Calculated properties

crystal; space group; functional; remark; formation energy [eV per atom]; experimental value
SnAs4Se7; P-3m1; optB88-vdW; -; -0.19; -
MoW4Nb2Ta; R-3m, no. 166; DFT-r2SCAN; -; -0.06; -
manganese monoselenide; P63/mmc, no. 194; PET-OMat-S (machine-learned potential); not the ground state; -0.38; MnSe (Fm-3m): formation enthalpy = -154.9 kJ/mol
C3H5AuClN; P21/m; rVV10; -; -0.16; -
ordered In0.8Al0.2P0.8Sb0.2; Imm2, no. 44; DFT-PBEsol; -; -0.20; -
NbPbCaNaO6; F-43m, no. 216; MACE-MPA-0 (machine-learned potential); -; -2.10; -
MnCo2Ni; P4/mmm; MS1; doubtful; -0.13; -
TiMn2CoO6; R3, no. 146; OFR2; doubtful: it includes the strain energy of another functional's geometry; -2.06; -
CuHfF6; R-3, no. 148; DFT-r2SCAN; -; -3.22; -
neptunium phosphide; Pm-3m, no. 221; mBEEF; -; -0.39; -
BaLaS2Br; P4/nmm; DFT-PBEsol; -; -2.02; -
Ag3Ge; Pm-3m, no. 221; r²SCAN+rVV10; doubtful: it includes the strain energy of another functional's geometry; 0.14; -
CdBaSbF; P4/nmm, no. 129; PBEsol+D3(BJ); -; -1.84; -
TaSi3CGe3; P3m1; DFT-r2SCAN; -; 0.18; -
IrLiS2; P-3m1, no. 164; DFT (LDA); -; -0.91; -
InK3F6; I4/m, no. 87; PBEsol+D3(BJ); -; -2.77; -
Ca2MgNi4Sn3; P-4m2; DFT-r2SCAN; -; -0.36; -
Zn2CuSr2Sb3; P63/mmc, no. 194; PBEsol+D3(BJ); doubtful: it includes the strain energy of another functional's geometry; -0.53; -
SnAg2SbTe4; P2/m, no. 10; rMS-RPBEl; doubtful: it includes the strain energy of another functional's geometry; -0.13; -
HgB2GeO6; R-3, no. 148; DFT-r2SCAN; -; -1.92; -
ZnTi3; I4/mmm, no. 139; DFT-r2SCAN; -; -0.11; -
InSbSSe2; P3m1, no. 156; DFT-r2SCAN; doubtful: it includes the strain energy of another functional's geometry; -0.48; -
Fe2Lu2O3Se2; I4/mmm, no. 139; DFT-r2SCAN; doubtful; -2.18; -
Ta2ZrC; Cmmm, no. 65; SCAN; doubtful: it includes the strain energy of another functional's geometry; -0.48; -